## I4/mmm Pt2Si(101) on I4/m Ga2Te5(100)
r2SCAN+rVV10 with HSE06 band edges results
remark: this method failed a lab check: a barrier's change between two metals on one substrate
Φ_Bn: 1.03 eV
Φ_Bp: 0.46 eV

## HfN in contact with InAlP2(001)
r2SCAN with HSE06 band edges results
remark: this method failed a lab check: a barrier's change between two contacts on one III–V crystal; this method failed a lab check: a barrier's change between two nitrides or other such compounds on Si or Ge
Φ_Bn: 1.31 eV
Φ_Bp: 0.92 eV

## P63/mmc Zr(0001) on Pnma LaGaO3(110)
r2SCAN+rVV10 with HSE06 band edges results
remark: this method failed a lab check: a barrier's change between two metals on one substrate
Φ_Bn: 1.40 eV
Φ_Bp: 4.10 eV

## MgLa on 3C-SiC(001)
r2SCAN with HSE06 band edges results
remark: this method failed its lab check
Φ_Bn: 0.55 eV
Φ_Bp: 1.67 eV

## Re(0001) on SrHfO3(001) (orthorhombic perovskite structure)
r2SCAN+rVV10 with HSE06 band edges results
Φ_Bn: 1.85 eV

## ScNiGa2 in contact with SiGe(001)
r2SCAN with HSE06 band edges results
remark: this method failed its lab check
Φ_Bn: 0.46 eV
Φ_Bp: 0.57 eV

## Ta2Co in contact with Cd2SeTe(001)
r2SCAN with HSE06 band edges results
remark: this method failed its lab check
Φ_Bn: 0.19 eV
Φ_Bp: 0.91 eV

## monolayer WSi2N4 on As(01-12)
r2SCAN+rVV10 with HSE06 band edges results
remark: this method failed a lab check: a barrier's change between two contacts, against spectra
Φ_Bn: 1.398 eV
Φ_Bp: 1.296 eV

## Co(0001) (P63/mmc)/MgO(100) (Fm-3m)
r2SCAN+rVV10 with HSE06 band edges results
remark: this method failed a lab check: a barrier's change between two metals on one substrate
Φ_Bn: 3.56 eV
Φ_Bp: 3.13 eV

## YNi2(100) (Fd-3m)/InNbO4(010) (P2/c)
r2SCAN+rVV10 with HSE06 band edges results
remark: this method failed a lab check: a barrier's change between two metals on one substrate
Φ_Bn: 1.05 eV
Φ_Bp: 3.82 eV

## PdCu3 in contact with Ge(001)
r2SCAN with HSE06 band edges results
remark: this method failed its lab check
Φ_Bn: 0.59 eV
Φ_Bp: 0.07 eV

## PtSi on Si(110), with segregated Er
r2SCAN with HSE06 band edges results
remark: this method failed its lab check; 4f levels left out
Φ_Bn: 0.56 eV
Φ_Bp: 0.56 eV

## Zr5Ge3 in contact with AlN(000-1)
r2SCAN with HSE06 band edges results
remark: this method failed its lab check
Φ_Bn: 2.49 eV
Φ_Bp: 3.12 eV

## Bi in contact with AlGaSb2(110)
r2SCAN with HSE06 band edges results
remark: this method failed a lab check: a barrier's change between two contacts on one III–V crystal; this method failed a lab check: a barrier's change between two nitrides or other such compounds on Si or Ge
Φ_Bn: 0.76 eV
Φ_Bp: 0.09 eV

## Sm in contact with GaN(10-10)
r2SCAN with HSE06 band edges results
remark: this method failed its lab check; 4f levels left out
Φ_Bn: 0.68 eV
Φ_Bp: 2.48 eV

## a-Y2Zn2O5 on a 4H-SiC substrate
r2SCAN with hybrid band edges results
remark: a learned potential made the glass; this method failed a lab check: barrier for electrons
CBO (Y2Zn2O5 relative to 4H-SiC): -1.024 eV

## NiSb on InAlAs2(110)
r2SCAN with HSE06 band edges results
remark: this method failed a lab check: a barrier's change between two contacts on one III–V crystal; this method failed a lab check: a barrier's change between two nitrides or other such compounds on Si or Ge
Φ_Bn: 0.62 eV
Φ_Bp: 0.74 eV

## MoC(10-11) (P-6m2)/BaSe3(101) (P-421m)
r2SCAN+rVV10 with HSE06 band edges results
remark: this method failed a lab check: a barrier's change between two metals on one substrate
Φ_Bn: 1.00 eV
Φ_Bp: 0.86 eV

## Yb in contact with InAs(001)
r2SCAN with HSE06 band edges results
remark: this method failed a lab check: a barrier's change between two contacts on one III–V crystal; this method failed a lab check: a barrier's change between two nitrides or other such compounds on Si or Ge
Φ_Bn: -0.86 eV
Φ_Bp: 1.11 eV

## Cr3Si on Si(111), with segregated As
r2SCAN with HSE06 band edges results
remark: this method failed its lab check
Φ_Bn: 0.67 eV
Φ_Bp: 0.45 eV

## polar orthorhombic hafnia-structured HfO2(100)/Au(111) interface
r2SCAN+rVV10 with HSE06 band edges results
Φ_Bn: 2.28 eV
observed: Au on HfO2: Schottky barrier for electrons 3.7 eV (film, internal photoemission)

## TaV2 in contact with 4H-SiC(000-1)
r2SCAN with HSE06 band edges results
remark: this method failed its lab check
Φ_Bn: 0.76 eV
Φ_Bp: 2.37 eV

## CoSi2(111) (Fm-3m)/ScAl3C3(0001) (P63/mmc)
r2SCAN+rVV10 with HSE06 band edges results
remark: this method failed a lab check: a barrier's change between two metals on one substrate
Φ_Bn: 0.98 eV
Φ_Bp: -0.25 eV

## InBi in contact with AlN(0001)
r2SCAN with HSE06 band edges results
remark: this method failed its lab check
Φ_Bn: 1.86 eV
Φ_Bp: 3.75 eV

## CuTe(001) (Pmmn)/BaWO4(001) (I41/a)
r2SCAN+rVV10 with HSE06 band edges results
remark: this method failed a lab check: a barrier's change between two metals on one substrate
Φ_Bn: 2.96 eV
Φ_Bp: 3.26 eV

## Ti-ended PbTiO3(100)/Re(0001) interface
r2SCAN+rVV10 with HSE06 band edges results
Φ_Bn: 0.79 eV

## CoPt(100) (P4/mmm)/HfSe3(001) (P21/m)
r2SCAN+rVV10 with HSE06 band edges results
remark: this method failed a lab check: a barrier's change between two metals on one substrate
Φ_Bn: 0.16 eV
Φ_Bp: 0.66 eV

## I4/mmm Gd2BiO2(001) on Cmc21 Gd3GaO6(110)
r2SCAN+rVV10 with HSE06 band edges results
remark: this method failed a lab check: a barrier's change between two metals on one substrate; 4f levels left out
Φ_Bn: 0.42 eV
Φ_Bp: 4.91 eV

## P-3m1 HfTe2(0001) on I-42d CdGeAs2(110)
r2SCAN+rVV10 with HSE06 band edges results
remark: this method failed a lab check: a barrier's change between two metals on one substrate
Φ_Bn: 0.22 eV
Φ_Bp: 0.23 eV

## TmMg(111) (Pm-3m)/Ba5Sb4(201) (Cmce)
r2SCAN+rVV10 with HSE06 band edges results
remark: this method failed a lab check: a barrier's change between two metals on one substrate; 4f levels left out
Φ_Bn: 0.27 eV
Φ_Bp: 0.44 eV

## polar orthorhombic hafnia-structured HfO2(110)/Rh(111) interface
r2SCAN+rVV10 with HSE06 band edges results
Φ_Bn: 3.24 eV

## MoSi2 in contact with AlAs(110)
r2SCAN with HSE06 band edges results
remark: this method failed a lab check: a barrier's change between two contacts on one III–V crystal; this method failed a lab check: a barrier's change between two nitrides or other such compounds on Si or Ge
Φ_Bn: 0.92 eV
Φ_Bp: 1.07 eV